First-principles data

## NbSe₂, neutral Se vacancy in a sheet, with +2.4% equibiaxial in-plane strain applied to a 36-atom cell
GGA-PBEsol results
thickness between the outermost atoms: 3.363 Å
average outward displacement of the defect's nearest neighbors: 0.302 Å
maximum host-atom displacement: 0.794 Å

## Bi₂Te₃, Si substituting for Bi in a sheet, Si doping level: 12.5%
GGA-PBEsol results
thickness between the outermost atoms: 7.579 Å
mean dopant-site bond length (CN = 6): 2.851 Å
per-atom area change ΔA/A0: -2.262 %

## TiS3, neutral S vacancy (4-fold site) in a sheet, 32-atom cell
r²SCAN results
thickness between the outermost atoms: 5.758 Å
average outward displacement of the defect's nearest neighbors: 0.136 Å
maximum host-atom displacement: 0.157 Å

## FeBr2, Cu substituting for Fe in a sheet, 25% Cu
GGA-PBEsol results
thickness between the outermost atoms: 3.032 Å
mean dopant-site bond length (CN = 6): 2.586 Å
per-atom area change ΔA/A0: 1.541 %

## BiSbSe₃, neutral Bi antisite on the Se site (next to 3 Bi) in a sheet, with +1.5% equibiaxial in-plane strain applied to a 35-atom cell
GGA-PBEsol results
thickness between the outermost atoms: 7.256 Å
average outward displacement of the defect's nearest neighbors: -0.051 Å
maximum host-atom displacement: 0.115 Å

## YCBr, N substituting for C in a sheet, N doping level: 12.5%
GGA-PBE results
thickness between the outermost atoms: 6.680 Å
mean dopant–nearest-neighbour distance: 1.353 Å
per-atom area change ΔA/A0: -0.146 %

## LiOH, neutral H vacancy in a sheet, 24-atom cell
GGA-PBE results
thickness between the outermost atoms: 3.630 Å
average outward displacement of the defect's nearest neighbors: 0.158 Å
maximum host-atom displacement: 0.158 Å

## BiSbTe3, neutral Sb-on-Te antisite (next to 3 Bi and 3 Sb) in a sheet, 20-atom cell
GGA-PBEsol results
thickness between the outermost atoms: 7.426 Å
average outward displacement of the defect's nearest neighbors: -0.061 Å
maximum host-atom displacement: 0.167 Å

## TiHfTe₄, neutral Te vacancy (next to 2 Hf and 1 Ti) in a sheet, supercell size: 36 atoms
GGA-PBEsol results
thickness between the outermost atoms: 3.759 Å
average outward displacement of the defect's nearest neighbors: 0.377 Å
maximum host-atom displacement: 0.408 Å

## FeS, Li substituting for Fe in a sheet, Li doping level: 12.5%
LDA results
thickness between the outermost atoms: 2.435 Å
mean dopant-site bond length (CN = 4): 2.221 Å
per-atom area change ΔA/A0: 0.724 %

## ZrHf₂S₆, neutral Zr vacancy in a sheet, supercell size: 36 atoms
GGA-PBEsol results
thickness between the outermost atoms: 3.933 Å
average outward displacement of the defect's nearest neighbors: -0.300 Å
maximum host-atom displacement: 0.776 Å

## Ge2SSe, Al substituting for Ge (next to 2 S and 1 Se) in a sheet, 25% Al
GGA-PBEsol results
thickness between the outermost atoms: 2.543 Å
mean dopant-site bond length (CN = 3): 2.419 Å
per-atom area change ΔA/A0: -1.162 %

## Y₂Te₂S, neutral Y vacancy in a sheet, supercell size: 35 atoms
GGA-PBE results
thickness between the outermost atoms: 6.920 Å
average outward displacement of the defect's nearest neighbors: -0.090 Å
maximum host-atom displacement: 1.267 Å

## CdCl2 (P-4m2), sheet, 3 layers
r2SCAN+D3(BJ) results
remark: doubtful: the cell may not be fully relaxed
thickness between the outermost atoms: 13.55 Å
mean spacing of neighbouring layers: 5.306 Å

## TiZrSe₂Te₂, neutral Te vacancy (next to 2 Ti and 1 Zr) in a sheet, supercell size: 36 atoms
GGA-PBE results
thickness between the outermost atoms: 3.464 Å
average outward displacement of the defect's nearest neighbors: 0.363 Å
maximum host-atom displacement: 0.387 Å

## MgI₂O₆ (P3, #143), 2D sheet, 1-layer slab
PBE+D3(BJ) results
thickness between the outermost atoms: 3.154 Å
cell parameter a: 5.781 Å